[collision-limit rate theory on CCSD(T)//ωB97X-D3(BJ)] metathesis reaction WH3Br2 + BH3 → WH4Br + BH2Br in the gas phase (remark: not checked against measurements; no saddle was found, and the real rate may be far lower; one step's saddle wasn't found in DFT; the pair may be trapped as a complex; strong spin-orbit coupling is left out): log10 of the upper-bound bimolecular rate constant in cm³/(molecule·s) at 100 °C (high-pressure limit) = -18.9, log10 of the upper-bound bimolecular rate constant in cm³/(molecule·s) at 200 °C (high-pressure limit) = -16.6, log10 of the upper-bound bimolecular rate constant in cm³/(molecule·s) at 300 °C (high-pressure limit) = -15.1, log10 of the upper-bound bimolecular rate constant in cm³/(molecule·s) at 400 °C (high-pressure limit) = -14.0
[collision-limit rate theory on PW6B95-D3(BJ)//ωB97X-D3(BJ)] gas-phase reaction SiH2I2 + HN(CH3)2 → SiH2IN(CH3)2 + HI (remark: the same calculation in ωB97M-V missed its lab check on rates; no saddle was found, and the real rate may be far lower): log10 of the upper-bound bimolecular rate constant in cm³/(molecule·s) at 100 °C (high-pressure limit) = -11.9, log10 of the upper-bound bimolecular rate constant in cm³/(molecule·s) at 200 °C (high-pressure limit) = -11.6, log10 of the upper-bound bimolecular rate constant in cm³/(molecule·s) at 300 °C (high-pressure limit) = -11.4, log10 of the upper-bound bimolecular rate constant in cm³/(molecule·s) at 400 °C (high-pressure limit) = -11.2